Relaxed structures from a DFT study of an O vacancy near the interface of HfSiO4 on Si(001)

They can include metastable forms and reference structures, such as a clean host or a free molecule. Learned potentials proposed many of the starting structures, and made any amorphous part.

A periodic cell (H4Hf19O87Si123), relaxed in r2SCAN:
233
Lattice="10.8885 0 0 0 10.8885 0 -1.2979 0.0441 32.6726" pbc="T T T"
O 1.188 3.945 0.043
O 9.209 1.455 0.108
Si 4.788 5.689 0.177
Si 0.253 5.241 0.454
Si 5.613 10.286 0.475
Si 8.084 2.535 0.615
Si 7.39 8.644 0.608
Si 10.322 0.381 0.661
Si 2.262 2.891 0.74
Si 2.569 7.926 0.693
Si 9.32 4.199 1.721
Si 6.369 6.819 1.691
Si 6.477 1.267 1.768
Si 3.846 4.182 1.845
Si 9.174 9.572 1.835
Si 3.844 9.517 1.856
Si 1.016 1.42 2.033
Si 1.124 6.736 2.048
Si 7.848 5.504 3.04
Si 5.166 2.71 3.125
Si 5.124 8.117 3.247
Si 10.552 8.183 3.187
Si 2.445 10.88 3.208
Si 7.858 0.03 3.256
Si 10.564 2.854 3.281
Si 2.511 5.423 3.364
Si 3.791 1.389 4.547
Si 6.549 4.095 4.476
Si 9.171 6.824 4.522
Si 9.215 1.426 4.591
Si 1.064 9.526 4.555
Si 6.495 9.521 4.583
Si 1.075 4.106 4.667
Si 3.816 6.823 4.684
Si 5.137 0.019 5.924
Si 10.604 0.035 5.908
Si 7.862 2.772 5.935
Si 5.21 5.429 5.933
Si 10.559 5.495 5.93
Si 7.858 8.17 5.942
Si 2.433 2.708 5.965
Si 2.412 8.196 5.968
Si 1.067 1.356 7.326
Si 6.504 1.388 7.279
Si 3.813 4.091 7.287
Si 9.229 4.117 7.313
Si 1.038 6.836 7.301
Si 6.526 6.802 7.332
Si 3.781 9.561 7.321
Si 9.241 9.551 7.268
Si 7.871 0.015 8.625
Si 2.43 5.464 8.623
Si 2.426 0.014 8.704
Si -0.296 2.741 8.67
Si 5.162 2.742 8.655
Si 7.885 5.457 8.707
Si -0.302 8.202 8.656
Si 5.145 8.179 8.674
Si 3.817 1.396 10.025
Si 9.206 1.369 10.013
Si 1.096 4.11 10.011
Si 3.762 6.814 10.027
Si 9.246 6.848 10.038
Si 1.056 9.524 10.048
Si 6.533 9.547 10.022
Si 6.503 4.088 10.053
Si 5.177 0.032 11.378
Si 7.841 2.697 11.41
Si 2.485 2.777 11.377
Si -0.26 5.485 11.364
Si 5.131 5.467 11.395
Si 2.413 8.162 11.422
Si 7.879 8.187 11.413
Si -0.326 10.892 11.368
Si 1.096 1.375 12.627
Si 9.24 4.111 12.657
Si 3.823 9.553 12.715
Si 6.481 1.351 12.841
Si 3.823 4.118 12.821
Si 1.063 6.8 12.82
Si 6.486 6.826 12.758
Si 9.225 9.555 12.795
Si -0.236 2.752 13.927
Si 2.434 0.036 14.004
Si 7.846 5.396 14.039
Si 5.162 8.242 14.139
Si 5.146 2.742 14.238
Si 2.462 5.471 14.203
Si -0.327 8.17 14.162
Si 7.842 10.86 14.208
Si 9.312 1.444 15.295
Si 1.05 4.031 15.421
Si 9.082 6.817 15.431
Si 1.146 9.559 15.406
Si 3.662 1.374 15.509
Si 6.598 4.069 15.578
Si 3.851 6.868 15.551
Si 6.516 9.491 15.688
Si -0.136 0.19 16.61
Si -0.505 5.297 16.584
Si 5.619 5.871 16.717
Si 8.355 2.961 16.8
Si 2.732 8.523 16.831
Si 4.892 10.785 16.832
Si 2.007 2.438 16.894
Si 7.319 7.539 16.893
O 9.356 4.199 17.254
O 0.891 1.268 17.38
O 3.845 9.635 17.536
H 9.972 10.334 17.629
O 0.314 6.177 17.677
O 5.35 0.811 18.124
O 8.206 2.038 18.111
H 5.243 5.516 18.108
O 2.07 8.203 18.297
O 2.371 2.969 18.38
O 7.63 7.531 18.508
Hf 0.578 7.155 19.318
O 3.145 0.631 19.637
Si 4.778 0.988 19.621
O 9.911 8.554 19.787
O -0.312 0.437 19.853
Hf 3.191 9.403 19.908
Hf 8.836 1.709 19.964
Hf 1.511 2.083 19.988
O 9.805 5.873 20.015
O 4.147 7.718 20.112
O -0.121 3.248 20.154
O 7.508 0.372 20.316
O 5.084 2.432 20.253
O 4.329 5.034 20.279
O 1.937 6.232 20.329
Hf 8.241 7.282 20.371
O 1.27 9.2 20.366
O 8.32 3.621 20.47
Si -0.229 9.83 20.528
O 5.197 10.523 20.486
Si 9.71 4.377 20.731
Si 3.503 6.356 20.754
Si 4.233 3.604 21.03
O 2.692 3.155 21.107
O 7.585 8.97 21.29
Si 6.615 10.347 21.454
O 7.056 6.2 21.659
O 1.377 0.933 21.91
O 9.339 1.635 22.117
O 3.175 9.758 22.075
O -0.629 9.886 22.09
O 9.966 4.724 22.304
O 3.592 6.562 22.337
O 9.291 7.353 22.362
O 4.896 3.868 22.523
O 5.726 9.224 22.637
Si 2.661 0.287 22.735
O 6.908 0.548 22.669
O 3.814 1.362 22.945
Si 8.023 1.642 23.126
Si 9.667 6.028 23.231
Hf 7.34 7.988 23.218
Hf -0.184 0.375 23.336
Hf 6.575 5.015 23.314
O 7.347 3.086 23.364
Hf 4.116 8.17 23.353
O 5.739 6.925 23.901
O 2.034 8.049 23.996
O 8.258 5.882 24.066
O 1.864 10.898 24.136
Hf 4.572 2.676 24.225
O 0.051 6.178 24.195
O 8.898 0.969 24.361
O 7.838 9.12 24.693
Si 1.344 6.857 24.866
O 5.648 1.269 25.032
O -0.235 10.017 24.99
O 5.692 4.318 25.175
O 2.496 5.745 25.177
O 3.971 9.046 25.256
O 3.098 3.213 25.435
Hf 1.753 9.446 25.766
Hf 8.86 10.309 25.824
O 0.974 7.688 26.209
Si 2.647 4.546 26.253
Si 5.904 1.014 26.584
Si 4.506 9.134 26.793
O 7.464 0.712 26.924
O -1.057 1.229 26.939
O 1.213 4.439 27.022
O 5.165 10.575 27.053
Hf 5.727 4.301 27.192
O 1.223 10.721 27.205
O 5.562 2.403 27.331
O 5.5 7.938 27.277
O 3.761 4.868 27.438
O 8.928 9.171 27.445
O 3.111 9.149 27.596
Si 0.219 0.861 27.805
O 7.578 4.795 27.8
O 1.133 2.119 28.369
Hf 8.422 1.177 28.677
Hf 0.62 4.192 28.818
O 9.578 3.289 28.871
Si 5.738 7.857 28.916
O 3.571 0.992 29.001
Si 8.661 4.681 29.011
Si 8.464 8.952 28.971
O -0.905 5.69 29.071
O -0.568 0.387 29.174
O 7.347 7.77 29.159
Si 2.319 1.795 29.535
O 4.884 6.598 29.479
O 7.888 10.364 29.505
O 5.271 4.005 29.559
O 5.09 9.156 29.57
O 7.151 2.191 29.724
O 1.649 5.782 29.73
Hf 3.318 9.972 29.703
O 2.401 3.382 29.929
O -1.071 8.574 29.851
Hf 3.658 5.174 29.968
O 1.624 8.834 29.983
Si 6.562 3.502 30.428
O 7.767 4.622 30.376
O 1.627 0.696 30.518
Hf 0.215 7.102 30.471
Hf 0.193 10.162 30.732
O 3.783 10.384 31.617
O -0.939 6.142 31.738
O 6.09 3.251 31.947
H 6.515 8.328 31.898
O -1.042 10.891 32.013
O 0.356 8.516 32.104
H 1.649 2.212 32.318
O 2.224 6.855 32.564

A periodic cell (H4Hf19O87Si123), relaxed in r2SCAN:
233
Lattice="10.8885 0 0 0 10.8885 0 -1.2979 0.0441 32.6726" pbc="T T T"
O 1.219 3.913 0.039
O 9.254 1.419 0.144
Si 4.83 5.684 0.063
Si 5.667 10.237 0.439
Si 0.272 5.197 0.461
Si 7.447 8.608 0.6
Si 10.362 0.339 0.687
Si 8.134 2.486 0.688
Si 2.306 2.87 0.734
Si 2.585 7.885 0.666
Si 6.398 6.782 1.652
Si 6.505 1.212 1.78
Si 3.909 4.173 1.793
Si 9.364 4.164 1.757
Si 3.875 9.486 1.814
Si 9.21 9.536 1.853
Si 1.066 1.395 2.03
Si 1.154 6.702 2.04
Si 7.873 5.482 3.034
Si 5.197 2.688 3.105
Si 5.159 8.087 3.214
Si 10.59 8.149 3.191
Si 2.491 10.849 3.194
Si 10.616 2.82 3.295
Si 2.564 5.391 3.336
Si 7.888 10.877 3.27
Si 3.827 1.367 4.534
Si 6.578 4.07 4.465
Si 9.2 6.796 4.52
Si 1.104 9.502 4.546
Si 9.249 1.398 4.591
Si 6.519 9.484 4.58
Si 1.127 4.085 4.66
Si 3.851 6.802 4.663
Si 10.639 0.009 5.903
Si 7.894 2.752 5.927
Si 5.24 5.408 5.92
Si 10.596 5.47 5.92
Si 7.888 8.143 5.94
Si 5.169 10.886 5.915
Si 2.472 2.684 5.961
Si 2.449 8.172 5.957
Si 1.098 1.337 7.32
Si 6.534 1.369 7.271
Si 3.846 4.073 7.28
Si 9.262 4.097 7.305
Si 1.069 6.817 7.292
Si 6.553 6.779 7.327
Si 3.811 9.543 7.313
Si 9.27 9.531 7.262
Si 5.193 2.725 8.649
Si 2.459 5.447 8.616
Si -0.272 8.184 8.649
Si 7.901 10.888 8.619
Si -0.267 2.723 8.664
Si 7.916 5.439 8.7
Si 5.174 8.162 8.667
Si 2.455 10.885 8.698
Si 3.843 1.383 10.018
Si 9.231 1.356 10.008
Si 1.122 4.098 10.004
Si 6.53 4.074 10.048
Si 3.787 6.801 10.021
Si 9.272 6.835 10.032
Si 1.081 9.511 10.042
Si 6.559 9.534 10.015
Si 5.203 0.021 11.371
Si 7.867 2.686 11.406
Si 2.51 2.767 11.371
Si -0.234 5.473 11.358
Si 5.158 5.457 11.389
Si 2.438 8.151 11.417
Si 7.904 8.177 11.407
Si -0.301 10.881 11.363
Si 1.117 1.369 12.621
Si 9.262 4.104 12.653
Si 3.845 9.546 12.709
Si 6.503 1.343 12.836
Si 3.845 4.112 12.815
Si 1.085 6.793 12.815
Si 6.508 6.821 12.754
Si 9.246 9.547 12.791
Si -0.216 2.747 13.924
Si 2.456 0.033 13.997
Si 7.869 5.394 14.034
Si 5.181 8.237 14.137
Si 5.167 2.737 14.232
Si 2.485 5.467 14.198
Si -0.306 8.164 14.158
Si 7.863 10.854 14.205
Si 9.329 1.441 15.292
Si 1.066 4.034 15.414
Si 9.099 6.818 15.431
Si 1.165 9.559 15.398
Si 3.677 1.377 15.504
Si 6.617 4.069 15.568
Si 3.869 6.867 15.552
Si 6.529 9.492 15.687
Si -0.116 0.189 16.606
Si -0.487 5.299 16.585
Si 5.638 5.869 16.714
Si 8.369 2.963 16.791
Si 2.746 8.526 16.827
Si 4.904 10.793 16.832
Si 2.019 2.444 16.888
Si 7.331 7.543 16.89
O 9.376 4.196 17.25
O 0.91 1.269 17.376
O 3.854 9.643 17.538
H 10 10.328 17.627
O 0.324 6.177 17.686
O 5.352 0.827 18.121
O 8.205 2.047 18.104
H 5.266 5.51 18.105
O 2.074 8.215 18.292
O 2.369 2.989 18.374
O 7.632 7.547 18.508
Hf 0.573 7.179 19.316
O 3.141 0.658 19.629
Si 4.773 1.015 19.615
O -0.325 0.471 19.849
O 9.905 8.58 19.785
Hf 3.186 9.431 19.892
Hf 8.826 1.742 19.963
Hf 1.503 2.11 19.981
O 9.799 5.906 20.021
O 4.143 7.749 20.116
O 5.078 2.463 20.243
O -0.127 3.28 20.159
O 7.496 0.41 20.32
O 4.317 5.064 20.27
O 1.929 6.271 20.344
O 1.263 9.239 20.347
Hf 8.233 7.315 20.376
O 8.31 3.656 20.457
Si -0.238 9.862 20.519
O 5.189 10.555 20.486
Si 9.701 4.407 20.731
Si 3.5 6.387 20.758
Si 4.226 3.634 21.02
O 2.687 3.179 21.102
O 7.586 9.011 21.29
Si 6.607 10.386 21.458
O 7.034 6.241 21.667
O 1.37 0.967 21.901
O 9.318 1.68 22.119
O 3.157 9.78 22.068
O -0.636 9.922 22.082
O 9.942 4.751 22.308
O 3.605 6.588 22.34
O 9.28 7.383 22.366
O 4.882 3.898 22.517
O 5.726 9.269 22.625
Si 2.646 0.311 22.73
O 6.891 0.599 22.671
O 3.811 1.371 22.955
Si 8.002 1.698 23.133
Si 9.647 6.054 23.237
Hf 7.338 8.033 23.218
Hf -0.204 0.416 23.328
Hf 6.54 5.07 23.323
Hf 4.116 8.218 23.338
O 7.322 3.141 23.379
O 5.727 6.989 23.913
O 2.068 8.018 24.044
O 8.235 5.92 24.07
O 1.83 10.916 24.118
Hf 4.543 2.71 24.218
O 0.033 6.2 24.198
O 8.883 1.029 24.368
O 7.822 9.178 24.682
Si 1.323 6.848 24.904
O -0.26 10.056 24.98
O 5.654 1.365 25.07
O 5.607 4.416 25.191
O 3.971 9.235 25.178
O 2.424 5.698 25.255
O 2.999 3.152 25.375
Hf 1.73 9.461 25.746
Hf 8.839 10.367 25.822
Si 2.502 4.424 26.249
O 0.935 7.712 26.218
Si 5.885 1.143 26.633
Si 4.519 9.282 26.707
O 7.429 0.749 26.961
O 9.814 1.211 26.974
O 1.046 4.309 26.974
O 5.615 8.147 27.087
O 5.08 10.733 27.106
Hf 5.693 4.461 27.205
O 1.191 10.665 27.234
O 5.575 2.539 27.369
O 8.95 9.207 27.424
O 3.567 4.652 27.497
O 3.142 9.136 27.529
Si 0.191 0.806 27.838
O 7.597 4.734 27.765
O 1.117 2.047 28.416
Hf 8.391 1.127 28.724
O 5.172 6.147 28.712
Si 5.78 7.663 28.653
Hf 0.565 4.113 28.817
O 9.534 3.219 28.922
Si 8.464 8.91 28.928
O 3.55 0.888 29.043
Si 8.62 4.619 29.018
O 7.367 7.7 29.015
O -0.942 5.62 29.08
O -0.6 0.328 29.202
O 7.835 10.286 29.5
Si 2.316 1.717 29.575
O 4.883 8.586 29.603
O 5.172 3.842 29.737
Hf 3.64 5.062 29.722
O 1.614 5.724 29.67
Hf 3.34 9.821 29.686
O 7.131 2.106 29.812
O -1.084 8.515 29.826
O 2.403 3.334 29.911
O 1.628 8.783 29.958
O 7.695 4.579 30.36
Si 6.536 3.418 30.509
Hf 0.185 7.034 30.453
O 1.603 0.656 30.583
Hf 0.192 10.109 30.741
O 3.881 10.303 31.559
O -0.955 6.087 31.733
H 6.586 8.309 31.889
O 6.133 3.22 32.047
O -1.038 10.827 32.025
O 0.352 8.454 32.08
H 1.684 2.189 32.31
O 2.233 6.824 32.524

A periodic cell (H4Hf19O87Si123, charge +2), relaxed in r2SCAN:
233
Lattice="10.8885 0 0 0 10.8885 0 -1.2979 0.0441 32.6726" pbc="T T T"
O 1.204 3.877 0.045
Si 4.857 5.707 0.013
O 9.246 1.446 0.105
Si 0.283 5.182 0.441
Si 5.706 10.163 0.426
Si 8.123 2.53 0.612
Si 7.483 8.565 0.626
Si 10.345 0.379 0.697
Si 2.303 2.838 0.714
Si 2.573 7.868 0.654
Si 6.507 1.218 1.706
Si 3.924 4.17 1.735
Si 9.36 4.17 1.741
Si 6.387 6.768 1.665
Si 3.869 9.476 1.79
Si 9.221 9.547 1.85
Si 1.156 6.684 2.036
Si 1.054 1.411 2.051
Si 7.869 5.482 3.033
Si 5.195 2.682 3.06
Si 7.873 0.007 3.236
Si 5.151 8.095 3.211
Si 10.598 8.149 3.18
Si 2.487 10.843 3.18
Si 10.597 2.839 3.297
Si 2.571 5.37 3.31
Si 6.583 4.046 4.438
Si 3.839 1.358 4.501
Si 9.211 6.789 4.501
Si 1.115 9.486 4.531
Si 9.246 1.389 4.569
Si 1.138 4.079 4.647
Si 3.859 6.78 4.639
Si 6.526 9.485 4.552
Si 2.48 2.671 5.947
Si 7.89 2.743 5.92
Si 5.248 5.391 5.907
Si 10.6 5.469 5.915
Si 7.889 8.143 5.925
Si 2.453 8.154 5.946
Si 5.169 10.883 5.903
Si 10.639 10.885 5.887
Si 9.282 9.511 7.242
Si 1.111 1.315 7.293
Si 6.545 1.347 7.254
Si 3.86 4.051 7.26
Si 9.275 4.077 7.282
Si 1.086 6.798 7.279
Si 6.569 6.759 7.299
Si 3.827 9.519 7.285
Si 5.199 2.707 8.647
Si 2.472 5.427 8.613
Si -0.266 8.169 8.646
Si 7.909 10.869 8.615
Si -0.256 2.704 8.654
Si 7.924 5.423 8.693
Si 5.185 8.143 8.658
Si 2.462 10.864 8.686
Si 9.25 1.33 9.989
Si 3.856 1.351 10
Si 6.548 4.048 10.03
Si 1.139 4.069 9.985
Si 3.808 6.777 10.004
Si 9.288 6.808 10.015
Si 1.103 9.483 10.025
Si 6.572 9.506 9.998
Si 2.52 2.741 11.374
Si 7.884 2.662 11.404
Si -0.218 5.446 11.356
Si 5.173 5.431 11.389
Si 2.456 8.127 11.417
Si 7.913 8.15 11.406
Si -0.288 10.856 11.362
Si 5.211 10.882 11.372
Si 1.133 1.336 12.612
Si 9.278 4.079 12.639
Si 6.518 6.797 12.745
Si 3.86 9.517 12.705
Si 6.516 1.317 12.819
Si 3.863 4.083 12.805
Si 1.106 6.761 12.801
Si 9.261 9.514 12.774
Si -0.206 2.72 13.939
Si 7.887 5.366 14.043
Si 2.467 10.897 14.015
Si 5.188 8.205 14.149
Si 5.183 2.711 14.235
Si 2.504 5.441 14.205
Si -0.288 8.131 14.151
Si 7.872 10.824 14.194
Si 9.332 1.402 15.278
Si 1.089 4.005 15.408
Si 9.115 6.797 15.42
Si 1.17 9.519 15.387
Si 3.692 1.365 15.499
Si 6.632 4.043 15.566
Si 3.876 6.839 15.563
Si 6.547 9.468 15.667
Si -0.124 0.141 16.597
Si -0.462 5.281 16.601
Si 5.65 5.836 16.724
Si 8.392 2.926 16.807
Si 4.916 10.767 16.833
Si 2.016 2.41 16.914
Si 7.347 7.521 16.895
Si 2.747 8.508 16.852
O 9.4 4.165 17.228
O 0.912 1.224 17.318
O 3.869 9.618 17.488
H 10 10.291 17.63
O 0.345 6.169 17.678
O 5.361 0.789 18.121
O 8.237 2.007 18.106
H 5.283 5.471 18.114
O 2.061 8.223 18.301
O 2.34 2.945 18.397
O 7.645 7.553 18.497
Hf 0.577 7.176 19.331
O 3.136 0.634 19.622
Si 4.77 0.994 19.613
O 9.91 8.587 19.776
O -0.305 0.461 19.866
Hf 8.83 1.72 19.996
O 9.801 5.901 20
Hf 3.19 9.429 20.004
Hf 1.5 2.088 20.052
O 4.146 7.737 20.095
O 5.071 2.452 20.212
O -0.114 3.271 20.174
O 7.473 0.412 20.328
O 4.308 5.053 20.251
O 1.932 6.266 20.35
O 8.321 3.642 20.433
Hf 8.243 7.329 20.384
O 1.259 9.206 20.389
Si -0.235 9.85 20.541
O 5.172 10.547 20.51
Si 9.704 4.405 20.722
Si 3.507 6.381 20.756
Si 4.236 3.625 21.003
O 2.705 3.156 21.137
O 7.584 9.018 21.303
Si 6.596 10.383 21.482
O 7.042 6.256 21.63
O 1.374 0.948 21.948
O 9.321 1.634 22.138
O 3.145 9.761 22.119
O -0.648 9.905 22.097
O 9.934 4.753 22.294
O 3.624 6.587 22.335
O 9.299 7.384 22.349
O 4.91 3.879 22.487
O 5.715 9.262 22.647
O 6.88 0.603 22.683
Si 2.629 0.284 22.801
O 3.816 1.312 23.053
Si 8.002 1.689 23.155
Si 9.66 6.057 23.227
Hf 7.347 8.032 23.233
O 7.415 3.184 23.29
Hf 6.588 5.05 23.265
Hf -0.238 0.381 23.37
Hf 4.131 8.18 23.397
O 5.747 6.983 23.915
O 8.242 5.953 24.054
O 2.048 7.984 24.055
Hf 4.576 2.734 24.198
O 0.039 6.166 24.197
O 1.784 10.879 24.169
O 8.862 1.013 24.404
O 7.781 9.17 24.718
Si 1.337 6.789 24.907
O 5.944 1.623 25.015
O -0.327 10.003 25.009
O 5.678 4.457 25.091
O 2.438 5.645 25.251
O 3.928 9.128 25.256
O 3.121 3.149 25.455
Hf 1.623 9.409 25.768
Hf 8.77 10.349 25.889
O 0.946 7.627 26.244
Si 2.578 4.418 26.305
Si 5.879 1.294 26.582
O 4.692 0.236 26.731
Si 4.44 9.553 26.729
O 9.73 1.169 27.035
O 1.149 4.235 27.047
O 7.291 0.65 27.07
Hf 5.87 4.526 27.077
O 0.955 10.423 27.338
O 5.598 2.638 27.399
O 5.72 8.825 27.407
O 3.648 4.75 27.523
O 8.832 9.204 27.509
O 3.148 9.231 27.628
O 7.775 4.66 27.708
Si 0.114 0.73 27.895
O 5.45 6.285 28.063
O 1.186 1.888 28.342
Si 5.775 7.752 28.617
Hf 8.321 1.2 28.779
Hf 0.72 3.994 28.904
O 9.629 3.172 29.003
Si 8.746 4.588 29.006
Si 8.396 8.981 29.04
O 3.616 0.752 29.123
O -0.811 5.582 29.083
O -0.672 0.389 29.3
O 7.246 7.837 29.257
Hf 3.838 5.675 29.472
Si 2.343 1.594 29.568
O 1.751 5.727 29.639
O 4.455 7.81 29.64
O 7.817 10.373 29.63
O 7.032 2.287 29.741
O 5.238 4.312 29.739
Hf 3.202 9.707 29.735
O -1.144 8.497 29.871
O 1.526 8.646 29.94
O 2.288 3.149 30.018
O 7.8 4.674 30.332
Hf 0.204 6.974 30.387
O 1.673 0.384 30.497
Si 6.529 3.635 30.464
Hf 0.094 10.033 30.752
O 3.994 10.072 31.525
O -0.917 6.069 31.727
H 6.608 8.264 31.912
O 6.151 3.34 32.003
O 0.327 8.434 32.095
O -1.008 10.847 32.079
H 1.627 2.085 32.307
O 2.242 6.829 32.527

A periodic cell (H4Hf19O87Si123, charge +2), relaxed in HSE06:
233
Lattice="10.8885 0 0 0 10.8885 0 -1.2979 0.0441 32.6726" pbc="T T T"
O 9.32 1.404 0.117
O 1.293 3.872 0.077
O 3.825 6.704 0.214
Si 0.344 5.167 0.447
Si 5.717 10.137 0.433
Si 8.201 2.504 0.617
Si 2.657 7.837 0.726
Si 7.53 8.6 0.669
Si 10.383 0.324 0.755
Si 2.32 2.798 0.768
Si 4.826 5.799 1.126
Si 6.561 1.194 1.712
Si 9.435 4.135 1.765
Si 3.917 9.472 1.847
Si 9.255 9.532 1.945
Si 6.667 6.868 1.974
Si 1.091 1.365 2.104
Si 3.822 3.973 2.103
Si 1.184 6.666 2.057
Si 5.3 2.567 3.219
Si 8.028 5.397 3.195
Si 10.645 8.12 3.242
Si 2.54 10.823 3.247
Si 10.644 2.804 3.341
Si 5.157 8.127 3.345
Si 7.895 10.885 3.291
Si 2.51 5.398 3.483
Si 6.635 4.019 4.549
Si 3.873 1.303 4.62
Si 9.274 1.378 4.628
Si 9.298 6.777 4.624
Si 1.153 9.472 4.593
Si 6.57 9.506 4.662
Si 1.114 4.038 4.766
Si 3.876 6.78 4.755
Si -0.216 10.872 5.928
Si 2.514 2.651 6.015
Si 7.942 2.712 6
Si 5.283 5.374 5.972
Si 10.639 5.448 6.032
Si 7.932 8.125 5.988
Si 2.477 8.157 6.031
Si 5.197 10.851 6.012
Si 6.571 1.347 7.335
Si 3.878 4.049 7.324
Si 9.309 9.516 7.299
Si 1.125 1.308 7.356
Si 9.287 4.07 7.377
Si 1.114 6.8 7.368
Si 6.589 6.76 7.365
Si 3.838 9.511 7.387
Si -0.231 2.695 8.705
Si 5.222 2.707 8.69
Si 2.502 5.423 8.663
Si 7.937 5.42 8.744
Si 5.207 8.13 8.712
Si -0.246 8.169 8.69
Si 2.476 10.865 8.741
Si 7.938 10.862 8.659
Si 9.259 1.335 10.038
Si 3.865 1.367 10.046
Si 1.153 4.076 10.032
Si 6.589 9.512 10.042
Si 6.55 4.059 10.081
Si 3.82 6.777 10.059
Si 9.296 6.819 10.061
Si 1.102 9.494 10.075
Si 2.535 2.75 11.392
Si 7.889 2.668 11.421
Si 5.181 5.435 11.417
Si -0.208 5.455 11.371
Si 2.46 8.132 11.432
Si 7.927 8.159 11.429
Si -0.28 10.862 11.385
Si 5.228 10.891 11.383
Si 1.134 1.355 12.626
Si 9.281 4.09 12.653
Si 3.863 9.532 12.708
Si 6.522 1.329 12.841
Si 3.864 4.094 12.83
Si 1.106 6.777 12.821
Si 6.527 6.806 12.762
Si 9.264 9.532 12.801
Si -0.204 2.731 13.917
Si 2.475 0.022 13.987
Si 7.889 5.38 14.025
Si 5.191 8.22 14.124
Si 5.185 2.72 14.232
Si 2.502 5.451 14.196
Si -0.286 8.151 14.152
Si 7.879 10.842 14.2
Si 9.34 1.431 15.285
Si 1.072 4.025 15.395
Si 9.115 6.808 15.41
Si 1.18 9.553 15.377
Si 3.686 1.368 15.49
Si 6.632 4.064 15.548
Si 3.883 6.853 15.537
Si 6.532 9.483 15.65
Si -0.098 0.181 16.587
Si -0.478 5.29 16.564
Si 5.66 5.864 16.687
Si 8.374 2.964 16.764
Si 7.337 7.55 16.832
Si 2.755 8.512 16.797
Si 4.905 10.769 16.799
Si 2.022 2.439 16.86
O 9.386 4.186 17.219
O 0.925 1.26 17.36
O 3.857 9.626 17.507
H 10.028 10.314 17.609
O 0.331 6.167 17.662
O 5.353 0.794 18.088
O 8.187 2.062 18.08
H 5.3 5.512 18.082
O 2.348 3 18.342
O 2.074 8.213 18.258
O 7.629 7.599 18.446
Hf 0.557 7.204 19.268
O 3.115 0.661 19.576
Si 4.745 1.016 19.559
O 9.892 8.62 19.732
O -0.367 0.509 19.821
Hf 3.167 9.439 19.842
Hf 8.778 1.782 19.939
Hf 1.457 2.103 19.915
O 9.77 5.944 19.969
O 5.031 2.485 20.137
O -0.166 3.293 20.114
O 4.12 7.763 20.082
O 4.24 5.088 20.19
O 7.432 0.472 20.313
O 1.884 6.324 20.348
Hf 8.227 7.39 20.3
O 1.24 9.287 20.278
O 8.285 3.698 20.431
Si -0.255 9.897 20.47
O 5.142 10.575 20.47
Si 9.683 4.445 20.672
Si 3.461 6.416 20.72
Si 4.162 3.643 20.9
O 2.647 3.157 21.052
O 7.551 9.058 21.262
Si 6.561 10.417 21.43
O 7.003 6.324 21.552
O 1.327 0.973 21.877
O 3.102 9.76 22.049
O -0.657 9.933 22.032
O 9.279 1.668 22.119
O 9.926 4.788 22.247
O 3.604 6.607 22.302
O 9.248 7.418 22.326
O 4.858 3.89 22.38
O 5.683 9.287 22.611
Si 2.582 0.284 22.696
O 6.847 0.599 22.666
O 3.78 1.294 22.978
Si 7.953 1.702 23.116
Hf 6.532 5.087 23.092
O 7.296 3.166 23.234
Si 9.603 6.077 23.175
Hf 7.308 8.063 23.174
Hf -0.276 0.429 23.278
Hf 4.086 8.221 23.324
O 5.712 7.004 23.84
O 8.176 5.928 23.974
O 1.998 7.989 24.012
Hf 4.613 2.698 24.057
O 1.736 10.893 24.074
O -0.046 6.2 24.182
O 8.818 1.046 24.377
O 7.767 9.159 24.707
O 5.662 4.47 24.932
Si 1.272 6.802 24.859
O 5.911 1.596 25.006
O -0.371 10.052 24.958
O 2.343 5.626 25.178
O 3.843 9.185 25.237
O 3.149 3.148 25.317
Hf 1.54 9.442 25.642
Hf 8.725 10.383 25.835
Si 2.583 4.384 26.17
O 0.918 7.65 26.196
Si 5.849 1.324 26.575
Si 4.411 9.563 26.702
O 4.701 0.24 26.791
Hf 5.998 4.544 26.841
O 1.244 4.145 27.05
O 7.271 0.708 27.078
O 9.711 1.161 27.072
O 5.588 2.723 27.324
O 3.719 4.796 27.327
O 5.709 8.762 27.277
O 0.975 10.433 27.276
O 8.833 9.273 27.509
O 7.876 4.617 27.552
O 3.198 9.226 27.686
Si 0.096 0.674 27.899
O 5.575 6.222 27.949
O 1.149 1.838 28.386
Si 5.805 7.72 28.502
Hf 8.302 1.217 28.781
Hf 0.717 3.938 28.882
Si 8.736 4.566 28.919
O 9.605 3.148 29.018
O -0.803 5.54 29.017
Si 8.388 9.021 29.024
Hf 3.838 5.672 29.146
O 3.586 0.744 29.173
O 7.235 7.874 29.199
O -0.674 0.32 29.312
O 4.471 7.706 29.509
Si 2.298 1.556 29.612
O 1.789 5.706 29.59
O 7.801 10.395 29.646
O 6.961 2.367 29.654
Hf 3.191 9.685 29.721
O 1.491 8.631 29.843
O -1.182 8.475 29.886
O 2.228 3.11 30.048
O 5.088 4.437 29.968
O 7.72 4.745 30.181
Hf 0.18 6.942 30.295
Si 6.483 3.69 30.446
O 1.658 0.342 30.546
Hf 0.096 9.973 30.767
O 4.004 9.979 31.535
O -0.844 6.006 31.696
O 6.265 3.34 32.001
H 6.638 8.134 32.004
O 0.55 8.279 32.033
O -0.969 10.675 32.179
H 1.785 2.135 32.391
